First-principles data

Calculations on kesterite-type CZGS with GGA-PBEsol yield a hole mass (harmonic mean over directions) of 0.316 m_e, a shear modulus (Hill average) of 36.93 GPa, a Young's modulus (Hill average) of 96.89 GPa, an elastic constant C11 of 116.2 GPa and an elastic constant C12 of 70.13 GPa.